GaSb [#216], interstitial H at the (110) antiphase boundary, defect charge of +1 by PBEsol on r2SCAN geometries (remark: not checked against measurements) → ΔE_seg, most favourable site in the fault, negative values favouring segregation -0.563 eV
step H₂O* + I* → HI* + OH* on Al₃Ta(110) with Al termination by rev-vdW-DF2 (remark: not checked against measurements) → reaction energy relative to isolated adsorbed species, without coadsorbate interactions 0.53 eV